Computed values

- HfO2(-111) (monoclinic, fluorinated, F coverage 18.3 nm⁻²), F atom (bonded to Xe) of intact adsorbed XeF2, adsorbate coverage of 0.76 per nm²: HSE06 ΔSCF on r2SCAN+rVV10 geometries (remark: its lab check passed, but had no case like this; the surface is metastable, as it has a lower form; a bond of the surface opens; less sure, as electrons probably drifted into a level that the hole pulls down) core-level F 1s binding energy (from the vacuum level of the adsorbate-free surface, calibrated to one measured line) 692.36 eV